Calculated properties

At the r2SCAN+rVV10 level, a surface Al atom (bonded to 6 Ru and 2 Al, and to F of the adsorbate; level with the adsorbate-free surface's top heavy atom; one of 2 alike) beside reacted F2 (split into 2 × F (on Al and Ru)) on bare RuAl(110) (coverage 1.00 per nm²) (remark: other products may be lower) shows a length of the shortest aluminum–ruthenium bond of 2.49 Å, a largest bonded Al–Ru distance of 2.79 Å, a lower end of the Al–Al bond-length range of 2.86 Å, a max. Al-Al bond distance of 2.94 Å and an Al(surface)-F(adsorbate) bond distance of 1.76 Å.